## H2 Na2 Te1 in C2/c
r2SCAN meta-GGA results
quadrupole coupling size (H): 0.213 MHz
highest NQR line (H): 0.160 MHz
field gradient Vzz (Te): -0.84 ×10²¹ V/m²
field gradient's asymmetry (Te): 0.13

## Al1 C2 Hf4 In1 in P-6m2
r2SCAN meta-GGA results
quadrupole coupling size (Al): 18.5 MHz
highest NQR line (Al): 5.56 MHz
field gradient Vzz (C): 0.29 ×10²¹ V/m²
field gradient's asymmetry (C): 0.00

## Ca1 Cu2 F8 in I422
r2SCAN meta-GGA results
quadrupole coupling size (Cu): 129 MHz
highest NQR line (Cu): 64.4 MHz
field gradient Vzz (F): 20.6 ×10²¹ V/m²
field gradient's asymmetry (F): 0.12

## Hf2 Pt1 Zn1 in P4/mmm
r2SCAN meta-GGA results
quadrupole coupling size (Zn): 6.89 MHz
highest NQR line (Zn): 2.07 MHz

## Al1 As1 Se4 in C2/c
r²SCAN+rVV10 results
quadrupole coupling size (As): 9.69 MHz
highest NQR line (As): 4.97 MHz

## Mg1 Pt1 Sr2 in Cmcm
r2SCAN meta-GGA results
quadrupole coupling size (Mg): 5.15 MHz
highest NQR line (Mg): 1.39 MHz

## H3 Ho1 O3 in P63/m
r2SCAN meta-GGA results
quadrupole coupling size (H): 0.311 MHz
highest NQR line (H): 0.234 MHz

## La1 Mg1 Si1 in P4/nmm
r2SCAN meta-GGA results
quadrupole coupling size (Mg): 2.42 MHz
highest NQR line (Mg): 0.725 MHz
field gradient Vzz (Si): 1.84 ×10²¹ V/m²
field gradient's asymmetry (Si): 0.00

## LiSbTe3O12 in P2
r2SCAN meta-GGA results
quadrupole coupling size (Sb): 73.1 MHz
highest NQR line (Sb): 21.9 MHz

## C32H28Cl2CuN4O2 in P-1
r²SCAN+rVV10 results
quadrupole coupling size (O): 8.54 MHz
highest NQR line (O): 2.55 MHz
field gradient Vzz (Cl): 12.9 ×10²¹ V/m²
field gradient's asymmetry (Cl): 0.09
quadrupole coupling size (Cl): 25.4 MHz
highest NQR line (Cl): 12.7 MHz

## Ge1 La1 Si1 in Imma
r2SCAN meta-GGA results
quadrupole coupling size (Ge): 50.8 MHz
highest NQR line (Ge): 8.15 MHz
field gradient Vzz (Si): -3.12 ×10²¹ V/m²
field gradient's asymmetry (Si): 0.40

## ScNiAl4 in Cmcm
r2SCAN meta-GGA results
quadrupole coupling size (Ni): 8.40 MHz
highest NQR line (Ni): 4.76 MHz